Simulation summary

Compound  Space group  Case  Functional  Conduction band minimum below the vacuum level [eV]
(112̄0)-oriented ordered AlP₀.₅As₀.₅ surface  R3m, #160  t_film = 3.9 Å  r2SCAN  3.66
(112̄0)-oriented HgAs₂O₆ surface  P3̄1m, #162  t_film = 5.0 Å  HSE06@PBE  4.38
(100)-oriented KLaTi₂O₆ surface  I4̄2m, #121  t_film = 8.2 Å  PBEsol  3.80
(110)-oriented thortveitite-type magnesium pyroarsenate surface  -  t_film = 15.5 Å  HSE03  3.92
lead bromide (PbBr₂)  Cmce, #64  2D sheet, 3 layers thick  HSE06@PBE  4.03
In2GaAs3  Cc  (010) surface, 19.0 Å film  PBE  4.34
(010)-oriented orthorhombic zinc monoantimonide surface  -  t_film = 11.7 Å  PBE  4.03
In₂PBr  Pmn2₁, #31  2D sheet, 2 layers thick  HSE06@PBE  5.19
nickel(III) oxide (Ni₂O₃)  R3̄c, #167  (0001) face, t_film = 6.6 Å  r2SCAN  5.53
CuInSSe  R3m  (11-20) surface, 4.0 Å film  PBE  4.05
(101̄0)-oriented Pb₂CdS₂Se surface  P3̄m1, #164  t_film = 10.7 Å  PW91  4.35
(100)-oriented Sr₄PdPb surface  Pmn2₁, #31  t_film = 8.0 Å  vdW-DF-cx  1.44